Calculated properties

Crystal & Symmetry & Theory & Remark & Alloy formation enthalpy from the Cmmm parent compounds La3YSb4 and La3YBi4 [meV per atom] \\
\hline
La3YBi2Sb2 & Cmmm & HSE06 & doubtful: it includes the strain energy of another functional's geometry & 5.489 \\